Within DFT-PBEsol, a single Pd adatom on bare Si(100), with buckled dimers (p(2×2)) (remark: the same calculation in r2SCAN+rVV10 missed its lab check on metal adatoms) is found to have an adatom binding energy relative to the free atom (negative = bound) of -4.611 eV.
Within r2SCAN+rVV10, a W adatom on Ir(111) (remark: this method missed its lab check on metal adatoms) is found to have an adatom binding energy relative to the free atom (negative = bound) of -6.661 eV.
one ruthenium adatom on a 1×1 commensurate nickel overlayer two atomic layers thick on Co(0001) was studied in RPBE (remark: the same calculation in r2SCAN+rVV10 missed its lab check on metal adatoms; the added element's arrangement is assumed), where its adatom binding energy relative to the free atom (negative = bound) equals -4.084 eV.
a single Ru adatom on the Ta(110) surface whose outermost layer is one-quarter Mo was studied in RPBE (remark: the same calculation in r2SCAN+rVV10 missed its lab check on metal adatoms; the added element's arrangement is assumed), where its adatom binding energy relative to the free atom (negative = bound) equals -6.264 eV.
Within DFT-PBEsol, a single Mo adatom on Cu(111) with Pd in a quarter of its top layer (remark: the same calculation in r2SCAN+rVV10 missed its lab check on metal adatoms; the added element's arrangement is assumed) is found to have an adatom binding energy relative to the free atom (negative = bound) of -2.973 eV.
an Pt monomer on Pt(111) was studied in DFT-PBEsol (remark: the same calculation in r2SCAN+rVV10 missed its lab check on metal adatoms), where its adatom binding energy relative to the free atom (negative = bound) equals -4.994 eV.
a single Ru adatom on bare TiN(100) was studied in r2SCAN+rVV10 (remark: this method missed its lab check on metal adatoms; the program warned about an electronic state), where its adatom binding energy relative to the free atom (negative = bound) equals -3.645 eV.
a single Rh adatom on Mo(110), with half a layer of O in threefold hollows (2×1) was studied in RPBE (remark: the same calculation in r2SCAN+rVV10 missed its lab check on metal adatoms; the adatom is metastable, as it's lower once it enters or rearranges the surface), where its adatom binding energy relative to the free atom (negative = bound) equals -4.128 eV.
Within RPBE, an individual Ru ad-atom on Ru(0001) whose topmost layer has one in four atoms replaced by Cu (remark: the same calculation in r2SCAN+rVV10 missed its lab check on metal adatoms; the added element's arrangement is assumed) is found to have an adatom binding energy relative to the free atom (negative = bound) of -5.079 eV.
Within RPBE, a single Mo adatom on one layer of pseudomorphic Au on W(110) (remark: the same calculation in r2SCAN+rVV10 missed its lab check on metal adatoms; the added element's arrangement is assumed) is found to have an adatom binding energy relative to the free atom (negative = bound) of -2.151 eV.
Within RPBE, a Ru adatom on Rh(110) (remark: the same calculation in r2SCAN+rVV10 missed its lab check on metal adatoms; functionals disagree on its spin) is found to have an adatom binding energy relative to the free atom (negative = bound) of -4.821 eV.
Within rev-vdW-DF2, a single Al adatom on bare NiSi(010), in the setting Pnma, whose b is the shortest axis (remark: the same calculation in r2SCAN+rVV10 missed its lab check on metal adatoms; the thin slab distorts; the surface is metastable, as it has a lower form) is found to have an adatom binding energy relative to the free atom (negative = bound) of -4.076 eV.
Within HSE06+D3(BJ)//r2SCAN+rVV10, a single Co adatom on clean GaAs(110) (remark: the same calculation in r2SCAN+rVV10 missed its lab check on metal adatoms; it lies within the top layers, so is no ordinary adatom; D3's coefficients switch near this geometry) is found to have an adatom binding energy relative to the free atom (negative = bound) of -2.159 eV.
Within rev-vdW-DF2, a single Cu adatom on clean RuO$_{2}$(110) (remark: the same calculation in r2SCAN+rVV10 missed its lab check on metal adatoms) is found to have an adatom binding energy relative to the free atom (negative = bound) of -2.326 eV.
a single Ta adatom on graphene was studied in rev-vdW-DF2 (remark: the same calculation in r2SCAN+rVV10 missed its lab check on metal adatoms), where its adatom binding energy relative to the free atom (negative = bound) equals -1.665 eV.
Within DFT-PBEsol, a W adatom on Ag(111) (remark: the same calculation in r2SCAN+rVV10 missed its lab check on metal adatoms) is found to have an adatom binding energy relative to the free atom (negative = bound) of -2.745 eV.